DFT results

When an O vacancy holding one H (charge 0; as H on metal; the missing O was bonded to 4 Zn; nearest metals Zn at 1.7 Å, Zn at 1.8 Å, Zn at 2.3 Å, Zn at 3.2 Å and Zn at 3.4 Å) in amorphous In-Zn oxide (In:Zn = 1:2) is calculated with HSE (remark: not checked against measurements; a learned potential made the glass), the energy above the average of the two neighbouring charge states (positive values indicate a form that is never stable) is 1.41 eV.

When the reaction Ru(acac)2(CO)2(g) + 2 SiH4(g) → Ru(s) + 2 SiH3OC(CH3)(CHC(CH3)(O))(g) + 1/4 Hacac(g) + 3/4 CO2(g) (Hacac: acetylacetone (enol), acac: acetylacetonate) is calculated with optB88-vdW//rev-vdW-DF2 (remark: this method missed its lab check, putting depositions too far uphill), the ΔE_rxn (electronic) is -1.08 eV, the free energy of reaction, ΔGr, at 200 °C and a partial pressure of 1 bar for each gas is -1.00 eV, the free energy of reaction, ΔGr, at 300 °C and a partial pressure of 1 bar for each gas is -1.02 eV and the free energy of reaction, ΔGr, at 400 °C and a partial pressure of 1 bar for each gas is -1.05 eV.

We ran PBE0-D3(BJ) on the gas-phase reaction Ti(tBu)4 → TiH(tBu)3 + Me2C=CH2 (remark: not checked against measurements) and found that its reaction enthalpy at 298 K is 102.7 kJ/mol and its molar reaction entropy Δ_rS_m at 298 K and 1 bar is 217 J/(mol K).

We ran B3LYP-D4/C-PCM with no outer waters on the aqueous [Al(C₃H₂O₄)₂(H₂O)₂]⁻ ion (octahedral, singlet, ligand bound by 4 carboxyl O; ligand, in any protonation state: malonate) and found that its smallest bond length r(Al–O) to a ligand carboxyl group is 1.852 Å, its length of the longest aluminum–carboxyl oxygen bond is 1.868 Å and its d(Al–OH2) is 1.989 Å.

When the reaction O-[C3H9Si]* + AlMe3 → O-AlMe2* + [C3H9Si]Me (AlMe3 = trimethylaluminium) at a full inhibitor layer of (dimethylamino)trimethylsilane (bound by SiMe3(NMe2) + H* → SiC3H9* + C2H7N; 2.7 per nm²) on a-Al₂O₃ (7.2 OH/nm²) (lateral cell area 1.11 nm², under 10 Pa of gas) is calculated with transition-state theory on optB88-vdW//r2SCAN+rVV10 (remark: not checked against measurements; one patch of a glass that a learned potential made; the slab has a lower form; with estimated vibrations), the log₁₀ of the net reaction rate per surface site (s⁻¹) at 150 °C, side reactions ignored is -8.7, the log₁₀ of the net reaction rate per surface site (s⁻¹) at 250 °C, side reactions ignored is -7.5 and the log₁₀ of the net reaction rate per surface site (s⁻¹) at 350 °C, side reactions ignored is -6.6.

We ran ωB97M-V/SMD//B3LYP-D4 with 12 explicit outer waters plus a DLPNO-CCSD(T) correction found without them on the reaction [Ge(OH)₄] + H₂O ⇌ [Ge(OH)₅]⁻ + H⁺ in aqueous solution (remark: the same calculation in ωB97M-V/SMD missed its lab check; the method's mean absolute error on like measurements is 1.9 log units) and found that its −log Ka at 25 °C is 10.8.

When one impact of a neutral 5 eV F atom on bare m-HfO₂(-111) surface (incident along the normal, on a line that passes 0.80 Å from O 1.2 Å below the top and 1.59 Å from Hf 1.2 Å below the top, slab at 0 K, at the moment of the greatest force on the projectile) is calculated with r2SCAN molecular dynamics (remark: one trajectory, not a mean), the net force on the projectile is 13.5 eV/Å, the projectile–O nearest-neighbor distance is 1.67 Å and the depth of the incident particle beneath the highest host atom (negative when above) is 0.27 Å.

We ran GGA-PBEsol on Cu₂Lu (space group Imma) (relaxed using the r2SCAN functional, a the shortest axis and c the longest) and found that its ballistic conductance per unit area across the (111) plane is 0.689 ×10¹⁵ S/m².

When a Se-on-O substitution in bixbyite diindium trioxide (space group Ia-3) (neutral charge state, defect density 1×10²⁰ cm⁻³) is calculated with PBEsol (partly with r2SCAN force constants) + T-matrix and Boltzmann transport (remark: the same calculation in r2SCAN missed its lab check), the kL (T = 200 K) is 15.5 W m⁻¹ K⁻¹, the kL (T = 400 K) is 7.72 W m⁻¹ K⁻¹ and the kL (T = 600 K) is 5.41 W m⁻¹ K⁻¹.

We ran a collision-limit estimate on PBE0-D3(BJ) on the gas-phase reaction [SrI2]2 → 2 SrI2 (remark: not checked against measurements) and found that its log₁₀ of the upper-bound high-pressure-limit rate coefficient in s⁻¹ at 200 °C is -4.6, its log₁₀ of the upper-bound high-pressure-limit rate coefficient in s⁻¹ at 300 °C is -0.5 and its log₁₀ of the upper-bound high-pressure-limit rate coefficient in s⁻¹ at 400 °C is 2.3.

We ran CCSD(T)//ωB97X-D3(BJ) on gaseous Ti(NH2)4 (name: tetraamidotitanium) (remark: not checked against measurements) and found that its vertical IE is 9.00 eV, its IE_ad is 8.14 eV, its EA_ad is 0.13 eV and its vertical photodetachment energy of the anion is 0.69 eV.

We ran r²SCAN on (11-26)[1-100] symmetric tilt grain boundary in hcp Zr (remark: r2SCAN puts another bulk phase lower; a lower structure may exist; may depend on the cell's size) and found that its shortest Zr-Zr distance is 2.87 Å.

When the reaction NiF* → Ni* + F* on Ni-terminated δ-Ni2Si(100) (axes b < a < c) is calculated with optB88-vdW//rev-vdW-DF2 (remark: the same calculation in rev-vdW-DF2 missed its lab check; the saddle is mainly another motion than the bond's breaking), the activation barrier relative to the adsorbed reactant is 0.14 eV.

When a Hf-on-W substitution in 2H-tungsten(IV) selenide (space group P6₃/mmc) is calculated with r2SCAN+rVV10 (remark: this charge state isn't settled), the Bader charge on Hf for defect charge state q = 0 is 1.83 e.

We ran rev-vdW-DF2 on a supported Au_5 cluster on bare GaAs(110) (no chemical reaction with the support) (remark: the same calculation in r2SCAN+rVV10 missed its lab check; may include a change of the surface itself; a larger cell may hold a lower, longer shape; the flat form isn't level) and found that its energy of the heaped or upright form less the flat-lying form is 0.35 eV.

When a surface O atom (bonded to H and Si, and to Al of the adsorbate; 0.1 Å below the adsorbate-free surface's top heavy atom) beside the adsorbed product of the step O-AlMe2* + H2O → O-AlMe(OH)* + CH4 (earlier: AlMe3 monomer binds at O-H and loses Me as CH4) on α-cristobalite SiO2(101) with 4.9 single silanols per nm² (coverage 0.61 per nm²) is calculated with r2SCAN on r2SCAN+rVV10 geometries (remark: the product may have lower forms), the Bader atomic charge q(O) in the electronic ground state is -1.52 e and the Bader atomic charge q(O) in the core-hole final state, hole charge counted is -1.06 e.